Simulation summary

With r2SCAN meta-GGA, we obtain for K2P2S6 in Immm a magnetic moment per atom of 0.00 μB per atom. Calculations on Nb9Pd in R-3m with r2SCAN+rVV10 yield a magnetic moment per atom of 0.00 μB per atom. Calculations on SrY2Te3Se3 in Pmmn with r2SCAN+rVV10 yield a spectral bandwidth of optical hyperbolicity of 1.83 eV, a C*ab of 27, a CIE 1976 lightness (L*) of 66, a CIELAB a* of 18, a yellowness (b*) of 20 and a minimum plasma frequency over polarization directions of 0.19 eV. Calculations on SrGe2B2O8 in Pnma with r2SCAN meta-GGA yield a conduction-band density of states effective mass of 0.53 m₀, a lightest principal electron mass of 0.51 m₀, a heaviest principal electron mass of 0.57 m₀, a splitting between the lowest and next conduction bands at the conduction band minimum of 1.37 eV, a hole density-of-states effective mass of 15.78 m₀ and a mh* along the lightest direction of 10.65 m₀. Calculations on ZnSb2 in P2_12_12_1 with r2SCAN+rVV10 yield an average volume per atom of 26.6 A^3/atom. With r2SCAN+rVV10, we obtain for CaHg2Cl4 in P2_1/c an average volume per atom of 28.4 A^3/atom. With r2SCAN, averaged at 300 K, we obtain for 2H-cadmium iodide in P-3m1 an average effective mass of holes of 0.96 m₀. With HSE06 hybrid DFT, we obtain for BAsO3 in P2_1 a calculated E_gap of 5.64 eV. With HSE06 hybrid DFT, we obtain for Cs3Tl(TeO3)2 in P3m1 a calculated E_gap of 3.32 eV. With r2SCAN+rVV10, we obtain for thorium nitride iodide (ThNI) in Pmmn (spin-unpolarized) a ΔHf of -1.90 eV atom⁻¹. With r2SCAN+rVV10, we obtain for chromium selenide bromide (CrSeBr) in I4_1md a conduction-band density of states effective mass of 1.24 m₀, a lightest principal electron mass of 0.70 m₀, a heaviest principal electron mass of 1.01 m₀, a splitting between the lowest and next conduction bands at the conduction band minimum of 0.03 eV, a hole density-of-states effective mass of 9.82 m₀ and a mh* along the lightest direction of 3.60 m₀. Calculations on WTeO5 in P2_1 (gap: HSE06, wavelength: 589, thickness: 500) with r2SCAN+rVV10 with independent particles and HSE06's gap, at 589 nm yield a refractive index n at 589 nm (below the direct band gap) of 2.26 and a birefringence at 589 nm (if below the direct band gap) of 0.205. With HSE06 hybrid DFT, we obtain for RbNaZnTe2 in Cccm a calculated E_gap of 2.72 eV. With r2SCAN+rVV10, we obtain for MgPd2 in Pnma a ΔHf of -0.57 eV atom⁻¹. Calculations on Ca5Sb2O2 in P4/mmm with r2SCAN+rVV10, averaged at 300 K yield an average effective mass of holes of 0.32 m₀. Calculations on Ti3Be2B4C2 in P-3m1 with r2SCAN meta-GGA yield an average volume per atom of 8.4 A^3/atom. With r2SCAN meta-GGA, we obtain for 3C-BaOsO3 a mean interband contribution to Im ε between 800 and 2500 nm of 14.0, an average C_abs/V of a small sphere in water (λ = 700–1350 nm) of 20.9 μm² per μm³ and an average C_abs/V of a small sphere in water (λ = 400–700 nm) of 13.7 μm² per μm³. With r2SCAN+rVV10, we obtain for Sr14Sn3As12 in R3 a volumetric mass density of 4.85 g/cm³, a formation energy with respect to competing phases of -23 meV/atom and a cohesive energy (E_coh) of 3.80 eV atom⁻¹. Calculations on monoclinic neodymium dititanate in P2_1 with HSE06 hybrid DFT (remark: 4f levels left out) yield a calculated E_gap of 4.55 eV. Calculations on ordered GaSe0.75S0.25 in Pm with vdW-DF-cx yield an average volume per atom of 23.7 A^3/atom. With r2SCAN+rVV10, we obtain for AsTeI in P3m1 a static dielectric constant of 46.8. With r2SCAN+rVV10, we obtain for Mg2HfC2 in P-3m1 a ΔHf of -0.16 eV atom⁻¹. With G0W0 with spin-orbit coupling, we obtain for Mo2SBr2 in Cmcm a calculated E_gap of 1.77 eV. When Mo2SBr2 (Cmcm) is measured, the band gap is 1.64 eV (single crystal, direct, freshly cleaved bulk crystal surface, p-type, scanning tunneling spectroscopy). With r2SCAN+rVV10, we obtain for TiMo2NiB3 in Cmcm a magnetic moment per atom of 0.00 μB per atom. Calculations on RaBaPb2 in Amm2 with r2SCAN meta-GGA yield an average volume per atom of 43.5 A^3/atom. Calculations on LiMgHg2 in P4/mmm with r2SCAN meta-GGA yield an average volume per atom of 19.2 A^3/atom. With r2SCAN meta-GGA, we obtain for Na3Y2Co9O18 in C2/m a ΔHf of -1.82 eV atom⁻¹. Calculations on Ti3As in Pm-3n with r2SCAN meta-GGA yield a volumetric mass density of 5.70 g/cm³, a cohesive energy (E_coh) of 4.78 eV atom⁻¹ and an electronic density of states at the Fermi level N(EF) of 0.849 per eV per atom. Calculations on Cs2GaF5 in P4/mmm with r2SCAN meta-GGA yield an average volume per atom of 21.6 A^3/atom. Calculations on HfNiBi2 in P3m1 with DFT-LDA yield an average volume per atom of 24.0 A^3/atom. With r2SCAN+D4, we obtain for NbS2Cl2 in C2/m a volumetric mass density of 3.44 g/cm³ and a formation energy with respect to competing phases of -49 meV/atom. In experiments on it, the density is 3.45 g/cm³ (monoclinic, X-ray density). Calculations on KSrAu2Sb2 in P-3m1 with DFT (PBEsol) yield a ρel-ph (T = 300 K, lowest-resistivity direction) of 13.62 μΩ cm, a resistivity anisotropy ρ_max/ρ_min of 1383.26, a resistivity due to phonon scattering at 77 K, calculated with Ziman's formula of 4.24 μΩ cm, a relative temperature coefficient of the electron-phonon resistivity, d(ln ρ)/dT, at 300 K of 0.35 % per K, a Drude relaxation time at 300 K of 19.0 fs and an unscreened plasma energy ħω_p calculated with the PBEsol functional of 3.55 eV.